Computed values

formula	space group	system	theory	remark	result
K2Pd2USe4	C2/m	at 300 K	r2SCAN+rVV10	metallic, and in good metals electrons carry most of the heat; the lattice part leaves out scattering by electrons, so may be too high	phonon thermal conductivity along the a axis 1.3 W/(m K); lattice thermal conductivity along the b axis 1.7 W/(m K); c-axis lattice thermal conductivity 0.85 W/(m K)
CaTaWO6	P4_2nm	absolute temperature 300 K	r2SCAN+U	-	phonon thermal conductivity along the a axis 7.1 W/(m K); lattice thermal conductivity along the b axis 7.1 W/(m K); c-axis lattice thermal conductivity 5.6 W/(m K)
anhydrous calcium sulfate (CaSO4)	P6_222	absolute temperature 600 K	r2SCAN	-	phonon thermal conductivity along the a axis 1.3 W/(m K); lattice thermal conductivity along the b axis 1.3 W/(m K); c-axis lattice thermal conductivity 1.9 W/(m K)
Ba4Ir3NbO12	R-3m	absolute temperature 300 K	r2SCAN	-	phononic part of the thermal conductivity 4.4 W/(m K); lattice thermal conductivity κ_l in the absence of isotopic disorder 4.4 W/(m K); κ_L at 100 nm grain size 3.4 W/(m K); lattice thermal diffusivity (D_lat) 1.8 mm²/s; ρc_v 2.41 MJ/(m³ K); anharmonic phonon linewidth as a percentage of phonon frequency (weighted by heat capacity) 1.4
Y6WO12	R-3	absolute temperature 300 K	r2SCAN	-	phononic part of the thermal conductivity 4.6 W/(m K); lattice thermal conductivity κ_l in the absence of isotopic disorder 4.6 W/(m K); κ_L at 100 nm grain size 3.1 W/(m K); lattice thermal diffusivity (D_lat) 1.9 mm²/s; ρc_v 2.42 MJ/(m³ K); anharmonic phonon linewidth as a percentage of phonon frequency (weighted by heat capacity) 2.5
CoCrSe2	Pmm2	at 300 K	r2SCAN+rVV10	metallic, and in good metals electrons carry most of the heat; the lattice part leaves out scattering by electrons, so may be too high	phononic part of the thermal conductivity 9.2 W/(m K); lattice thermal conductivity κ_l in the absence of isotopic disorder 9.3 W/(m K); κ_L at 100 nm grain size 5.1 W/(m K); lattice thermal diffusivity (D_lat) 4.9 mm²/s; ρc_v 1.87 MJ/(m³ K); anharmonic phonon linewidth as a percentage of phonon frequency (weighted by heat capacity) 1.1
Ba3Sc2MoO9	P-3m1	at 300 K	r2SCAN	-	phononic part of the thermal conductivity 4.9 W/(m K); lattice thermal conductivity κ_l in the absence of isotopic disorder 4.9 W/(m K); κ_L at 100 nm grain size 3.6 W/(m K); lattice thermal diffusivity (D_lat) 2.0 mm²/s; ρc_v 2.42 MJ/(m³ K); anharmonic phonon linewidth as a percentage of phonon frequency (weighted by heat capacity) 2.3
Ga2TeSeS	Cc	absolute temperature 300 K	r2SCAN+rVV10	-	phonon thermal conductivity along the a axis 4.4 W/(m K); lattice thermal conductivity along the b axis 3.6 W/(m K); c-axis lattice thermal conductivity 6.0 W/(m K)
MgInCrO4	P4_122	absolute temperature 600 K	r2SCAN+U	-	phononic part of the thermal conductivity 11 W/(m K); lattice thermal conductivity κ_l in the absence of isotopic disorder 11 W/(m K); κ_L at 100 nm grain size 6.5 W/(m K); lattice thermal diffusivity (D_lat) 3.3 mm²/s; ρc_v 3.37 MJ/(m³ K); anharmonic phonon linewidth as a percentage of phonon frequency (weighted by heat capacity) 1.9
Hf2Se3S	Pmn21	at 300 K	r2SCAN+rVV10	-	phononic part of the thermal conductivity 7.4 W/(m K); lattice thermal conductivity κ_l in the absence of isotopic disorder 7.4 W/(m K); κ_L at 100 nm grain size 4.1 W/(m K); lattice thermal diffusivity (D_lat) 4.7 mm²/s; ρc_v 1.57 MJ/(m³ K); anharmonic phonon linewidth as a percentage of phonon frequency (weighted by heat capacity) 2.5
FeSbO4	Cmmm	at 600 K	r2SCAN+U	-	phonon thermal conductivity along the a axis 12 W/(m K); lattice thermal conductivity along the b axis 8.3 W/(m K); c-axis lattice thermal conductivity 19 W/(m K)
Sr3ScIrO6	R-3c	absolute temperature 300 K	r2SCAN	-	phonon thermal conductivity along the a axis 4.9 W/(m K); lattice thermal conductivity along the b axis 4.9 W/(m K); c-axis lattice thermal conductivity 9.0 W/(m K)
RbLuSe2	R-3m	absolute temperature 600 K	r2SCAN+rVV10	-	phonon thermal conductivity along the a axis 1.9 W/(m K); lattice thermal conductivity along the b axis 1.9 W/(m K); c-axis lattice thermal conductivity 1.2 W/(m K)
In4GeSb2Te	I-42m	absolute temperature 600 K	r2SCAN+rVV10	-	phononic part of the thermal conductivity 2.6 W/(m K); lattice thermal conductivity κ_l in the absence of isotopic disorder 2.6 W/(m K); κ_L at 100 nm grain size 1.6 W/(m K); lattice thermal diffusivity (D_lat) 2.1 mm²/s; ρc_v 1.23 MJ/(m³ K); anharmonic phonon linewidth as a percentage of phonon frequency (weighted by heat capacity) 3.7
HoMoO4F	P21/c	at 600 K	r2SCAN	-	phononic part of the thermal conductivity 1.5 W/(m K); lattice thermal conductivity κ_l in the absence of isotopic disorder 1.6 W/(m K); κ_L at 100 nm grain size 1.4 W/(m K); lattice thermal diffusivity (D_lat) 0.56 mm²/s; ρc_v 2.76 MJ/(m³ K); anharmonic phonon linewidth as a percentage of phonon frequency (weighted by heat capacity) 6.4
YScO3	Ibca	at 600 K	r2SCAN	-	phononic part of the thermal conductivity 3.9 W/(m K); lattice thermal conductivity κ_l in the absence of isotopic disorder 3.9 W/(m K); κ_L at 100 nm grain size 3.1 W/(m K); lattice thermal diffusivity (D_lat) 1.3 mm²/s; ρc_v 2.90 MJ/(m³ K); anharmonic phonon linewidth as a percentage of phonon frequency (weighted by heat capacity) 4.5